Within SevenNet-l3i5 (machine-learned potential), a neutral interstitial O atom (Oᵢ) in 4H-Cu (P6₃/mmc) (36-atom cell, chemical potentials of the pure elements) is found to have a defect formation energy of 0.2 eV.
A neutral vacancy on the Zn sublattice (V_Zn) (site 2 of 2) in Ag₃Zn₃Ge₂ (Pmm2) (32-atom cell, chemical potentials of the pure elements) was studied in MACE-MPA-0 (machine-learned potential), where its defect formation energy equals 0.1 eV.
A neutral B interstitial in C14 HfAl2 (P63/mmc) (36-atom cell, Al-rich) was studied in MACE-MPA-0 (machine-learned potential), where its defect formation energy equals 2.0 eV.
Within PBE+D3(BJ), a neutral vacancy on the Hf sublattice (V_Hf) in HfSSe (P3m1) (in-plane strain: +1.5% biaxial, plane: (0001), cell size: 27 atoms, μ_i = μ_i(pure element)) is found to have a defect formation energy of 7.1 eV.
A neutral vacancy on the Al sublattice (V_Al) (site 3 of 3) in D023 ZrAl₃ (Al-rich limit, 40-atom supercell) was studied in r2SCAN+D3(BJ)-ATM, where its defect formation energy equals 2.0 eV.
Within SevenNet-l3i5 (machine-learned potential), a neutral vacancy on the N sublattice (V_N) (next to 1 Hf and 5 Ti) in HfTi₂N₃ (I4/mmm) (30-atom cell, chemical potentials of the pure elements) is found to have a defect formation energy of 2.9 eV.
Within SevenNet-0+D3(BJ) (machine-learned potential), a neutral In vacancy in InAlO3 (P63/mmc) (30-atom cell, from the pure elements) is found to have a defect formation energy of 8.1 eV.
A neutral N vacancy (next to 1 Al and 3 Ga) in GaAlN2 (P3m1) (36-atom cell, from the pure elements) was studied in GGA-PBEsol, where its defect formation energy equals 4.3 eV.